Task: estimate the DFT-LDA result for a neutral selenium antisite on the mercury site (Se_Hg) in ordered Mg0.5Hg0.5Se [P3m1] (36-site supercell).
Answer: mean outward shift of the defect site's first shell of neighbours 0.059 Å and largest shift of a host atom 0.109 Å

Task: estimate the GGA-PBEsol result for a neutral zinc vacancy defect (Vac_Zn) (site 1 of 2) in ordered Cd0.2Hg0.4Zn0.4Te [Imm2] (30-site supercell).
Answer: mean outward shift of the defect site's first shell of neighbours -0.171 Å and largest shift of a host atom 0.229 Å

Task: estimate the GGA-PBEsol result for a neutral N vacancy (site 3 of 3) in W4MoN5 [P-6m2] (40-atom cell).
Answer: mean outward shift of the defect site's first shell of neighbours -0.045 Å and largest shift of a host atom 0.088 Å

Q: What does GGA-PBEsol give for a neutral O vacancy (site 2 of 2) in Li4GeO4 [Cmcm] (36-atom cell)?
A: The mean outward shift of the defect site's first shell of neighbours is 0.074 Å and the largest shift of a host atom is 0.240 Å.

Q: What does GGA-PBEsol give for a neutral I vacancy (next to 1 Ag and 3 Cu) in AgCuI2 [P3m1] (36-atom cell)?
A: The mean outward shift of the defect site's first shell of neighbours is 2.329 Å and the largest shift of a host atom is 2.403 Å.

Q: What does GGA-PBEsol give for a neutral silicon vacancy defect (Vac_Si) in SnSi2O6 [C2/c] (36-site supercell)?
A: The mean outward shift of the defect site's first shell of neighbours is -0.103 Å and the largest shift of a host atom is 0.404 Å.

Task: estimate the GGA-PBEsol result for a neutral ruthenium antisite on the copper site (Ru_Cu) in RuCuAl4 [I422] (24-site supercell).
Answer: mean outward shift of the defect site's first shell of neighbours 0.003 Å and largest shift of a host atom 0.077 Å

Q: What does r²SCAN give for a neutral indium vacancy defect (Vac_In) (site 4 of 4) in In7As6Sb [I-4m2] (28-site supercell)?
A: The mean outward shift of the defect site's first shell of neighbours is -0.534 Å and the largest shift of a host atom is 0.739 Å.

Q: What does r²SCAN give for a neutral tellurium vacancy defect (Vac_Te) in yttrium oxytelluride [I4/mmm] (25-site supercell)?
A: The mean outward shift of the defect site's first shell of neighbours is -0.038 Å and the largest shift of a host atom is 0.261 Å.

Q: What does rVV10 give for a neutral sulfur vacancy defect (Vac_S) (site 2 of 3) in ordered WS0.75Te1.25 [P3m1] (48-site supercell)?
A: The mean outward shift of the defect site's first shell of neighbours is -0.059 Å and the largest shift of a host atom is 0.060 Å.

Task: estimate the GGA-PBE result for a neutral tungsten vacancy defect (Vac_W) (site 1 of 3) in ordered W0.5Mo0.5Si2 [P2] (36-site supercell).
Answer: mean outward shift of the defect site's first shell of neighbours -0.081 Å and largest shift of a host atom 0.129 Å

Task: estimate the GGA-PBE result for a neutral Si-on-Ge antisite in GeSiCSn [P3m1] (36-atom cell).
Answer: mean outward shift of the defect site's first shell of neighbours -0.033 Å and largest shift of a host atom 0.034 Å

Q: What does r²SCAN give for a neutral indium antisite on the gallium site (In_Ga) (next to 4 P) in In2Ga4P3Sb3 [Pmm2] (24-site supercell)?
A: The mean outward shift of the defect site's first shell of neighbours is 0.122 Å and the largest shift of a host atom is 0.133 Å.

Q: What does r²SCAN give for a neutral Sn vacancy (site 2 of 2) in SnGe3 [P3m1] (32-atom cell)?
A: The mean outward shift of the defect site's first shell of neighbours is -0.507 Å and the largest shift of a host atom is 0.575 Å.

Q: What does r²SCAN give for a neutral O vacancy (next to 1 Ga and 3 In) in In2GaAlO6 [P-6m2] (30-atom cell)?
A: The mean outward shift of the defect site's first shell of neighbours is -0.033 Å and the largest shift of a host atom is 0.162 Å.

Q: What does GGA-PBE give for a neutral phosphorus antisite on the gallium site (P_Ga) (site 4 of 4) in In2Ga4PSb5 [Pm] (24-site supercell)?
A: The mean outward shift of the defect site's first shell of neighbours is -0.010 Å and the largest shift of a host atom is 0.093 Å.

Q: What does r²SCAN give for a neutral nitrogen vacancy defect (Vac_N) (site 1 of 3) in Nb2W2CN3 [Pm] (24-site supercell)?
A: The mean outward shift of the defect site's first shell of neighbours is -0.006 Å and the largest shift of a host atom is 0.115 Å.

Q: What does GGA-PBEsol give for a neutral nickel vacancy defect (Vac_Ni) in NiCu2Al [F-43m] (32-site supercell)?
A: The mean outward shift of the defect site's first shell of neighbours is -0.082 Å and the largest shift of a host atom is 0.089 Å.

Q: What does GGA-PBEsol give for a neutral Zr vacancy in HfZrC2 [R-3m] (28-atom cell)?
A: The mean outward shift of the defect site's first shell of neighbours is 0.105 Å and the largest shift of a host atom is 0.105 Å.

Task: estimate the r²SCAN result for a neutral aluminum antisite on the boron site (Al_B) in AlBN2 [R3m] (28-site supercell).
Answer: mean outward shift of the defect site's first shell of neighbours 0.204 Å and largest shift of a host atom 0.204 Å

Q: What does GGA-PBEsol give for a neutral N vacancy (next to 1 Ge and 2 Hf) in Hf3Ge3N8 [R3] (28-atom cell)?
A: The mean outward shift of the defect site's first shell of neighbours is -0.162 Å and the largest shift of a host atom is 0.266 Å.

Task: estimate the GGA-PBEsol result for a neutral phosphorus antisite on the gallium site (P_Ga) (site 1 of 2) in ordered In0.5Ga0.25Al0.25P [Cm] (32-site supercell).
Answer: mean outward shift of the defect site's first shell of neighbours -0.052 Å and largest shift of a host atom 0.141 Å

Q: What does GGA-PBE give for a neutral zinc antisite on the indium site (Zn_In) (5-fold site) in CdZn2In2O6 [R3m] (44-site supercell)?
A: The mean outward shift of the defect site's first shell of neighbours is 0.000 Å and the largest shift of a host atom is 0.262 Å.

Q: What does PBE+D3(BJ) give for a neutral selenium vacancy defect (Vac_Se) in ordered InSe0.5S0.5 [R3m] (28-site supercell)?
A: The mean outward shift of the defect site's first shell of neighbours is -0.323 Å and the largest shift of a host atom is 0.372 Å.